Task: estimate the r2SCAN+rVV10 result for Mo(C6H6)2 adsorbed on a full inhibitor layer of aniline (bound by aniline → C6H6N* + ½ H2; 2.7 per nm²) on clean W(110) (1.48 nm² supercell).
Answer: shortest distance from the molecule's H to an inhibitor's H 2.03 Å, height of the precursor's Mo above the undisturbed layer's top heavy atom 1.4 Å and net Bader charge of the adsorbed molecule 0.04 e